Calculated properties

wurtzite aluminium nitride
functional: HSE06+D3(BJ)-ATM
theoretical E_g (direct): 5.396 eV
experiment: band gap = 6.3 eV (hexagonal)

Bi4Se3Te3 (Cm)
functional: LDA
heat of formation: -0.18 eV per atom

GeSi5N8 (R-3m), -3% biaxial strain in the (0001) plane
functional: PBEsol
lowest zone-center optical phonon frequency (negative if imaginary): 232.3 cm-1
⟨ε_∞⟩: 5.402
n_∞ (orientational average): 2.324
birefringence (n_e − n_o): 0.080

CoFeLi2P2 (P-4m2), -1% biaxial strain parallel to (001)
functional: PBE
a-axis lattice constant: 3.637 Å
c: 5.871 Å
mass density: 4.076 g/cm³
average nearest-neighbor distance: 2.336 Å
min. Li–1NN distance: 2.599 Å
maximum distance from Li to its first-shell neighbors: 2.721 Å

MnCrPGe (P3m1)
functional: PBEsol
remark: not the ground state
heat of formation: -0.34 eV per atom

AlGa2N3 (P3m1), +3% biaxial strain parallel to (0001)
functional: PET-MAD-S 1.6 (machine-learned potential)
average volume per atom: 11.6 A^3/atom

Cu6Pt (R-3m), -3% biaxial strain parallel to (0001)
functional: PET-OMat-S (machine-learned potential)
average volume per atom: 12.1 A^3/atom

Al3GaZn6O12 (Cm)
functional: PBE0
theoretical E_g (direct): 3.928 eV

Sc3InN4 (P-6m2)
functional: PET-MAD-S 1.6 (machine-learned potential)
average volume per atom: 13.7 A^3/atom

BiAuHg2 (F-43m)
functional: r2SCAN
a-axis lattice constant: 7.277 Å
mass density: 13.91 g/cm³
average nearest-neighbor distance: 3.151 Å

Cu2Ni3Co2 (Cm), +0.8% [001] uniaxial strain
functional: PBEsol
average DOS within approximately ±0.2 eV of the Fermi level: 1.116 states/eV per atom
electron spin polarization in an energy window around E_F: -68.19 %
maximum site-projected spin moment: 1.666 μB
energy relative to the unstrained structure: 0.379 meV per atom
longitudinal stress in uniaxial tension (+) or compression (−): 1.411 GPa

Sb2TiFeO6 (Pmm2)
functional: PBEsol
remark: not the ground state
average DOS within approximately ±0.2 eV of the Fermi level: 0.228 states/eV per atom
electron spin polarization in an energy window around E_F: -83.89 %
maximum site-projected spin moment: 3.489 μB

Ti4Ca2SrBaO12 (I4/mmm), +2% biaxial strain parallel to (001)
functional: PBE
theoretical bandgap: 1.75 eV

NiO8Cl2, 2D form, under an in-plane biaxial strain of -0.5%
functional: PBEsol
CBM depth below vacuum: 6.26 eV

In2GaN3 (P-3m1)
functional: LDA
remark: without LO-TO splitting
highest Γ-point phonon frequency: 574 cm-1

MgSnS2, sheet
functional: HSE06
remark: doubtful
CBM depth below vacuum: 4.45 eV